First-principles data

isolated slab with 6 metal-atom layers built from bulk P42/nmc HfO2 in the (101) orientation, indices referred to a 3.6 × 3.6 × 5.2 Å cell, clean surfaces, 2 Y substituting for Hf and 1 O vacancy per 45 Å² surface cell, dopants in the second cation layer from the surface by one-shot HSE06 on r²SCAN+rVV10 orbitals and geometries (remark: the same calculation in r2SCAN+rVV10 missed its lab check; the doped film is only metastable; the doped film is only metastable with the dopants in the middle) → segregation energy relative to the middle of the film (negative = favorable) -0.501 eV per Y
a free-standing (01-12) film of 8 cation layers cut from α (corundum, R-3c) Al2O3, indexed on a 4.8 × 4.8 × 13.0 Å cell, 2×2 cell, bare, doped with 1 Y for Al per 97 Å² cell, dopants in the second cation layer by r²SCAN+rVV10 (remark: this method missed its lab check) → segregation energy relative to the middle of the film (negative = favorable) -0.715 eV per Y